Simulation summary

An Al atom (in C2H6Al; bonded to 2 C, and to 2 O of the surface) of the adsorbed product of the step O-H* + AlMe3 → O-AlMe2* + CH4 on amorphous Al2O3 with 7.2 OH per nm² (coverage 0.90 per nm²) was studied in HSE06 ΔSCF on r2SCAN+rVV10 geometries (remark: its lab check passed, but had no case like this; one small patch, and a learned potential made the glass; the surface is metastable, as it has a lower form; the product may have lower forms), where its E_B(Al 2p3/2) − E_B(substrate Al 2p3/2) equals -0.60 eV.